formula & symmetry & system & method & result \\
\hline
SiPdGe & P4/nmm, #129 & - & PBE & mass per unit volume 6.839 g cm⁻³; average nearest-neighbor distance 2.568 Å; a-axis lattice constant 3.422 Å; unit-cell parameter c 8.592 Å; average distance from the Si site to its 12 nearest neighbors 2.939 Å \\
Ni3Ag2Cu & P3m1 & - & PBE & mass per unit volume 9.316 g cm⁻³; average nearest-neighbor distance 2.572 Å; a-axis lattice constant 2.690 Å; unit-cell parameter c 25.90 Å; average distance from the Ni site to its 12 nearest neighbors 2.634 Å \\
RbAlBr4 & P21/c & - & PBEsol & mass per unit volume 3.904 g cm⁻³; average nearest-neighbor distance 2.602 Å; a-axis lattice constant 7.984 Å; length of lattice vector b 6.897 Å; unit-cell parameter c 6.722 Å; lattice angle β of the conventional cell 96.77 ° \\
Ta$_{5}$CO$_{4}$ & R$\bar{3}$m, #166 & under 3 GPa pressure & PBEsol & mass per unit volume 15.02 g cm⁻³; average nearest-neighbor distance 2.216 Å; average distance from the O site to its 6 nearest neighbors 2.287 Å \\